Simulation summary

[r2SCANh] Au3Ga4NaS8 in Pbam: optical permittivity ε_opt = 5.40, lowest zone-center optical phonon frequency = 25 1/cm, highest zone-centre vibrational frequency including the LO shift = 405 1/cm
[DFT (r2SCAN)] ordered ZnZr0.9375Ti0.0625N2 in P3m1: optical permittivity ε_opt = 8.08, lowest zone-center optical phonon frequency = 81 1/cm, highest zone-centre vibrational frequency including the LO shift = 735 1/cm, mean polar phonon frequency = 189 1/cm
[r2SCANh] Be2O8Ti3 in C2/m: optical permittivity ε_opt = 4.95, lowest zone-center optical phonon frequency = -136 1/cm, highest zone-centre vibrational frequency including the LO shift = 864 1/cm
[DFT (r2SCAN)] Li2S2Zn in P3m1: optical permittivity ε_opt = 4.70, lowest zone-center optical phonon frequency = 111 1/cm, highest zone-centre vibrational frequency including the LO shift = 488 1/cm, mean polar phonon frequency = 204 1/cm
[DFT (r2SCAN)] calcite lutetium orthoborate: optical permittivity ε_opt = 3.25, lowest zone-center optical phonon frequency = 104 1/cm, highest zone-centre vibrational frequency including the LO shift = 1379 1/cm
[r2SCAN0] Lu8Zr5O22 in Amm2: optical permittivity ε_opt = 3.22, lowest zone-center optical phonon frequency = 28 1/cm, highest zone-centre vibrational frequency including the LO shift = 892 1/cm
[DFT (r2SCAN)] Mg2O8W3 in P6_3mc: optical permittivity ε_opt = 5.11, lowest zone-center optical phonon frequency = 61 1/cm, highest zone-centre vibrational frequency including the LO shift = 845 1/cm
[hybrid DFT (HSE06)] Cu2Ti3Nb2O12 in P21/c: optical permittivity ε_opt = 5.12, lowest zone-center optical phonon frequency = 23 1/cm, highest zone-centre vibrational frequency including the LO shift = 947 1/cm